RPBE on r2SCAN geometries predicts that Al diffusion via vacancies in niobium nitride (No. 187) (on N's site, paired with a vacancy of N) (remark: the same calculation in r2SCAN missed its lab check; an upper bound) has a diffusion activation energy at constant vacancy concentration of 2.54 eV.
optB86b-vdW on r2SCAN geometries gives Na migration by the vacancy mechanism in NiSi (Pnma) (on Si's site, paired with a vacancy of Si, axes b < a < c) (remark: the same calculation in r2SCAN missed its lab check) a diffusion activation energy at constant vacancy concentration of 1.43 eV.
optB86b-vdW on r2SCAN geometries predicts that Ni migration by the vacancy mechanism in Mo2C (Pbcn) (on Mo's site, paired with a vacancy of Mo, axes a < c < b) (remark: the same calculation in r2SCAN missed its lab check; a lower path may be missing) has a diffusion activation energy at constant vacancy concentration of 2.31 eV.
PBEsol on r2SCAN geometries gives Mo diffusion via vacancies in tungsten carbide (No. 187) (on W's site, paired with a vacancy of W) (remark: the same calculation in r2SCAN missed its lab check) a diffusion activation energy at constant vacancy concentration of 4.00 eV.
r2SCAN gives Pt migration by the vacancy mechanism in TiN (Fm-3m) (on N's site, paired with a vacancy of N) (remark: this method missed its lab check) a diffusion activation energy at constant vacancy concentration of 3.45 eV.
PBEsol on r2SCAN geometries predicts that Al diffusion via vacancies in cobalt disilicide (No. 225) (on Si's site, paired with a vacancy of Si) (remark: the same calculation in r2SCAN missed its lab check; a structure wasn't relaxed in its final electronic state; a saddle isn't fully relaxed; an upper bound) has a diffusion activation energy at constant vacancy concentration of 1.65 eV.
PBEsol on r2SCAN geometries gives Cu diffusion via vacancies in tungsten disilicide (No. 139) (on Si's site, paired with a vacancy of Si) (remark: the same calculation in r2SCAN missed its lab check; may not be converged with the cell's size) a diffusion activation energy at constant vacancy concentration of 1.09 eV.
optB86b-vdW on r2SCAN geometries predicts that Cu diffusion via vacancies in vanadium nitride (No. 187) (on V's site, paired with a vacancy of V) (remark: the same calculation in r2SCAN missed its lab check; a structure wasn't relaxed in its final electronic state) has a diffusion activation energy at constant vacancy concentration of 2.02 eV.
r2SCAN predicts that W migration by the vacancy mechanism in Ta2C (P-3m1) (on Ta's site, paired with a vacancy of Ta) (remark: this method missed its lab check) has a diffusion activation energy at constant vacancy concentration of 3.67 eV.
optB86b-vdW on r2SCAN geometries gives migration of the Mo$_\text{Ta}$–V$_\text{Ta}$ pair in N$_{3}$Ta$_{4}$ (No. 139) (an ordered alloy) (remark: the same calculation in r2SCAN missed its lab check) a diffusion activation energy at constant vacancy concentration of 4.51 eV.
r2SCAN predicts that Ti diffusion via vacancies in tantalum nitride (No. 187) (on Ta's site, paired with a vacancy of Ta) (remark: this method missed its lab check; a lower path may be missing) has a diffusion activation energy at constant vacancy concentration of 3.54 eV.
r2SCAN predicts that Co diffusion via vacancies in divanadium nitride (No. 162) (on V's site, paired with a vacancy of V) (remark: this method missed its lab check; a lower path may be missing) has a diffusion activation energy at constant vacancy concentration of 2.19 eV.